Simulation summary

crystal	symmetry	case	functional	result
LiTaO2	P6_3/mmc	-	r²SCAN	κ_L along the highest-κ direction at 300 K (r2SCAN, BTE) 36.02 W m⁻¹ K⁻¹
CdZn4S5	I-4	temperature: 300	r²SCAN	κ_L along the highest-κ direction at 300 K (r2SCAN, BTE) 14.48 W m⁻¹ K⁻¹; mean κ_lat at 300 K with no phonon–isotope scattering (r2SCAN phonon BTE) 14.77 W m⁻¹ K⁻¹; four-phonon scattering rate of heat-carrying phonons normalized to their total rate at 300 K (Boltzmann equation, r2SCAN functional) 15.3 %; Λ at κ_cum/κ_L = 0.5 (r2SCAN phonon BTE, 300 K) 273.0 nm; κ_lat along the a axis at 300 K from the phonon Boltzmann equation in r2SCAN 14.48 W m⁻¹ K⁻¹; κ_ph(300 K) parallel to b from the Peierls–Boltzmann equation at the r²SCAN level 14.48 W m⁻¹ K⁻¹
ScGaO3	P6_3cm	-	r²SCAN	κ_L along the highest-κ direction at 300 K (r2SCAN, BTE) 13.27 W m⁻¹ K⁻¹; lattice thermal conductivity enhancement on isotopic purification at 300 K (r2SCAN) 2.07 %
MgCdZn2Te4	I-4	temperature: 300	r²SCAN	κ_L along the highest-κ direction at 300 K (r2SCAN, BTE) 7.23 W m⁻¹ K⁻¹; mean κ_lat at 300 K with no phonon–isotope scattering (r2SCAN phonon BTE) 7.27 W m⁻¹ K⁻¹; four-phonon scattering rate of heat-carrying phonons normalized to their total rate at 300 K (Boltzmann equation, r2SCAN functional) 18.0 %; Λ at κ_cum/κ_L = 0.5 (r2SCAN phonon BTE, 300 K) 202.5 nm; κ_lat along the a axis at 300 K from the phonon Boltzmann equation in r2SCAN 7.23 W m⁻¹ K⁻¹; κ_ph(300 K) parallel to b from the Peierls–Boltzmann equation at the r²SCAN level 7.23 W m⁻¹ K⁻¹